Computed values

At the HSE06+D3(BJ) level, monoclinic SbNSe (P2$_1$/c, #14) (remark: doubtful: the cell isn't fully relaxed) shows an atomic volume of 30 A^3/atom.

According to SevenNet-0 (machine-learned potential), trigonal Ba$_3$SnTi$_2$O$_9$ (P$\bar{3}$m1, #164) has an atomic volume of 14 A^3/atom.

At the r²SCAN+D3(BJ)-ATM level, orthorhombic YScO$_3$ (yttrium scandate) (Imma, #74) (at 15 GPa) shows an atomic volume of 12 A^3/atom.

According to HSE06, tetragonal Cu$_3$Si (tricopper silicide) (P4/mmm, #123) has an atomic volume of 12 A^3/atom.

At the PBEsol level, cubic MgTaRu$_2$ (Fm$\bar{3}$m, #225) shows an atomic volume of 15 A^3/atom.

According to r²SCAN+SOC, triclinic ZnSbP (P1, #1) has an atomic volume of 23 A^3/atom.

At the r²SCAN level, trigonal Co$_2$Al$_2$Si (P$\bar{3}$m1, #164) (-1% uniaxial strain along [0001]) shows an atomic volume of 13 A^3/atom.

According to r²SCAN-L, FeBe3 (P4/mmm) (-1.6% uniaxial strain along [110]) (remark: not the ground state; doubtful: it relaxed to a cell whose proportions differ from the given one's by over 8%) has an atomic volume of 8 A^3/atom.

At the PET-OMAD-S (machine-learned potential) level, rhombohedral Y$_2$In$_2$GaN$_5$ (R$\bar{3}$m, #166) shows an atomic volume of 13 A^3/atom.

At the PBEsol level, rhombohedral SrPdF$_6$ (R$\bar{3}$m, #166) shows an atomic volume of 13 A^3/atom.

According to r²SCAN+D3(BJ), rhombohedral Ag$_2$ZrCl$_6$ (R$\bar{3}$, #148) (+2% biaxial strain in the (0001) plane) has an atomic volume of 25 A^3/atom.

At the HSE06 level, BaSr3Li4Sb4 (C2/m) shows an atomic volume of 29 A^3/atom.

According to r²SCAN+rVV10, tetragonal PdNi$_2$Al (P4/mmm, #123) has an atomic volume of 12 A^3/atom.

At the HSE06 level, monoclinic ScNbS$_4$ (P2/c, #13) shows an atomic volume of 21 A^3/atom.

According to PET-OMat-S (machine-learned potential), tetragonal TiPd$_2$Cu (I4/mmm, #139) has an atomic volume of 14 A^3/atom.

At the HSE06 level, Hf2Mn3Fe (R-3m) (+1% uniaxial strain along [0001]) (remark: doubtful) shows an atomic volume of 17 A^3/atom.